formula  system  functional  remark  result
Si–H bond cleavage by water, assisted by aqueous H$_3$PO$_4$, in Si(SiH$_3$)(OH)$_2$-H (a cluster model of Si)  3 further explicit waters, etchant at 1 mol/L, associative path  ωB97M-V/SMD//B3LYP-D4  this method missed its lab check  largest free energy barrier at 25 °C measured from the reactants or any preceding minimum 94.5 kJ/mol; log10(k$_{Eyring}$/s⁻¹) per bond at 25 °C with 1 mol/L etchant -3.8; per-bond log_10(k$_{TST}$/L mol⁻¹ s⁻¹) at 25 °C in the dilute limit -3.8
aqueous-phase scission of the germanium–silicon bond in GeH$_2$(SiH$_3$)-SiH$_3$ (a molecular model for SiGe) by HF  6 further explicit waters, etchant at 1 mol/L, direct path with no adduct  LC-ωPBE-D3(BJ)/SMD//B3LYP-D4  this method missed its lab check; ωB97M-V's barriers for Ge and SiGe are far above those from measured etch rates  largest free energy barrier at 25 °C measured from the reactants or any preceding minimum 179.2 kJ/mol; log10(k$_{Eyring}$/s⁻¹) per bond at 25 °C with 1 mol/L etchant -18.6
aqueous cleavage of the Si-Si bond of Si(OH)-Si at a corner of a ten-atom cage cut from silicon and capped with H, as on a (111) face (a cluster model of silicon) by F⁻ with NH4⁺  3 further explicit waters, etchant at 1 mol/L, its parts already together, associative path  r²SCAN-D4/SMD//B3LYP-D4  this method missed its lab check  largest free energy barrier at 25 °C measured from the reactants or any preceding minimum 64.9 kJ/mol; log10 of the pseudo-first-order Eyring rate constant per bond in s⁻¹ at 25 °C and 1 mol/L preassociated etchant 1.4
aqueous-phase scission of the tantalum–oxygen bond in TaO(OH)$_2$-OTaO(OH)$_2$ (a molecular model for Ta$_2$O$_5$) by HF  6 further explicit waters, etchant at 1 mol/L, a path on which the metal first binds the new group  PBE0-D3(BJ)/SMD//B3LYP-D4  this method missed its lab check; the metal has fewer neighbors than in many solids, so may react far more easily than its film; the metal may hold too few waters; ωB97M-V's barriers on metals are below measured ones; forms with a further bridge, which can be much lower, were left out  largest free energy barrier at 25 °C measured from the reactants or any preceding minimum 57.1 kJ/mol; log10(k$_{Eyring}$/s⁻¹) per bond at 25 °C with 1 mol/L etchant 2.8
Si-C bond rupture in the Si(OH)$_3$-CF$_3$ model cluster by HF$_2$⁻(aq), representing a pristine or plasma-processed low-k film  3 further explicit waters, etchant at 1 mol/L, associative path  PBE0-D3(BJ)/SMD//B3LYP-D4  this method missed its lab check  largest free energy barrier at 25 °C measured from the reactants or any preceding minimum 67.7 kJ/mol; log10(k$_{Eyring}$/s⁻¹) per bond at 25 °C with 1 mol/L etchant 0.9
Si cluster model Si(SiH$_3$)$_3$-H undergoing Si-H oxidation by H$_2$O$_2$ in water  2 further explicit waters, etchant at 1 mol/L, multistep oxidation  r²SCAN-D4/SMD//B3LYP-D4  this method missed its lab check  largest free energy barrier at 25 °C measured from the reactants or any preceding minimum 118.7 kJ/mol; log10(k$_{Eyring}$/s⁻¹) per bond at 25 °C with 1 mol/L etchant -8.0
the aqueous cleavage of the Ga-O bond of GaCl2(H2O)-OGa(OH)2(H2O) (a cluster model of Ga2O3) by HF  3 further explicit waters, etchant at 1 mol/L, a path on which the metal first binds the new group  LC-ωPBE-D3(BJ)/SMD//B3LYP-D4  this method missed its lab check; the metal has fewer neighbors than in many solids, so may react far more easily than its film; the metal may hold too few waters; ωB97M-V's barriers on metals are below measured ones; forms with a further bridge, which can be much lower, were left out  largest free energy barrier at 25 °C measured from the reactants or any preceding minimum 32.3 kJ/mol; log10(k$_{Eyring}$/s⁻¹) per bond at 25 °C with 1 mol/L etchant 7.1
aqueous-phase scission of the zinc–sulfur bond in Zn(OH)(H$_2$O)$_2$-SH (a molecular model for ZnS) by HCl  3 further explicit waters, etchant at 1 mol/L, its parts already together, an alternative to the lowest path found, a path on which the metal first binds the new group  ωB97M-V/C-PCM//B3LYP-D4  this method missed its lab check; the metal has fewer neighbors than in many solids, so may react far more easily than its film; the metal may hold too few waters; ωB97M-V's barriers on metals are below measured ones  largest free energy barrier at 25 °C measured from the reactants or any preceding minimum 73.7 kJ/mol
Zr-O bond breaking by HF$_2$⁻(aq) in ZrO$_2$ modeled as a Zr(OH)F$_2$-OZr(OH)$_3$ cluster  3 further explicit waters, etchant at 1 mol/L, a path on which the metal first binds the new group  LC-ωPBE-D3(BJ)/SMD//B3LYP-D4  this method missed its lab check; the metal has fewer neighbors than in many solids, so may react far more easily than its film; the metal may hold too few waters; ωB97M-V's barriers on metals are below measured ones; forms with a further bridge, which can be much lower, were left out  largest free energy barrier at 25 °C measured from the reactants or any preceding minimum 48.2 kJ/mol; log10(k$_{Eyring}$/s⁻¹) per bond at 25 °C with 1 mol/L etchant 4.4
Ga–As oxidation by HO$_2$⁻(aq) in GaAs modeled as the Ga(OH)$_2$(H$_2$O)-AsH$_2$ cluster  3 further explicit waters, etchant at 1 mol/L, an alternative to the lowest path found, multistep oxidation  ωB97M-V/C-PCM//B3LYP-D4  this method missed its lab check; probably too high, as this functional overestimates saddles with a long O-O bond; the metal has fewer neighbors than in many solids, so may react far more easily than its film; the metal may hold too few waters; ωB97M-V's barriers on metals are below measured ones  largest free energy barrier at 25 °C measured from the reactants or any preceding minimum 105.1 kJ/mol
the aqueous oxidation of the Si-Si bond of SiH(OH)-Si on an edge of a ten-atom cage cut from silicon and capped with H, as on a (100) face (a cluster model of silicon) by ClO⁻  3 further explicit waters, etchant at 1 mol/L, multistep oxidation  ωB97M-V/C-PCM//B3LYP-D4  this method missed its lab check; only the oxidant's O transfer was searched, and its Cl transfer may be much faster  largest free energy barrier at 25 °C measured from the reactants or any preceding minimum 36.0 kJ/mol; log10(k$_{Eyring}$/s⁻¹) per bond at 25 °C with 1 mol/L etchant 6.5
rupture of the Si–N linkage of Si(NHSiH$_3$)F$_2$–NHSiH$_3$ (a molecular model of silicon nitride) by H$_3$PO$_4$ and H$_3$O⁺ acting together in water  3 further explicit waters, etchant at 1 mol/L, its parts already together, associative path  ωB97M-V/C-PCM//B3LYP-D4  this method missed its lab check; ωB97M-V's Si-N barriers are far below those from measured etch rates  largest free energy barrier at 25 °C measured from the reactants or any preceding minimum 52.4 kJ/mol; log10 of the pseudo-first-order Eyring rate constant per bond in s⁻¹ at 25 °C and 1 mol/L preassociated etchant 3.6